At the r2SCAN meta-GGA level, the (211) surface of Ag20Bi3RuF32 (I-4) (remark: perhaps lowered by a distortion) shows a surface energy of 0.5 J/m2.
At the r2SCAN+rVV10 level, the (0001) Cs2AuH2 surface (No. 166) shows a surface energy of 0.1 J/m2.
According to r2SCAN meta-GGA, the (0001) Ta5C3N3 surface (No. 162) has a surface energy of 1.7 J/m2.
According to r2SCAN meta-GGA, the (1 0 0) BeZnGe2As4 surface (No. 7) has a surface energy of 0.7 J/m2.
At the r2SCAN+rVV10 level, the (2 1 -1) SnO2 surface (No. 14) shows a surface energy of 1.6 J/m2.
At the r2SCAN+rVV10 level, the (0 0 1) ordered Ge0.25Si0.75 surface (No. 51) shows a surface energy of 1.3 J/m2.
At the r2SCAN meta-GGA level, the (10-11) ThFe5 surface (No. 191) shows a surface energy of 2.0 J/m2.
At the r2SCAN meta-GGA level, the (11-20) Ba6CuSb2 surface (No. 189) shows a surface energy of 0.4 J/m2.
According to r2SCAN meta-GGA, the (01-12) Na4Sn2Ge3O12 surface (No. 167) (a different cut) (remark: may be polar) has a surface energy of 1.1 J/m2.
According to r2SCAN meta-GGA, the (10-12) Mn2SnO6 surface (No. 162) has a surface energy of 1.5 J/m2.
At the r2SCAN meta-GGA level, the (1 0 3) Lu2Zn4ThO4S5 surface (No. 119) (remark: perhaps lowered by a distortion) shows a surface energy of 0.8 J/m2.
At the r2SCAN meta-GGA level, the (102) surface of Ti3V2Re4Pd (P4/mmm) shows a surface energy of 3.0 J/m2.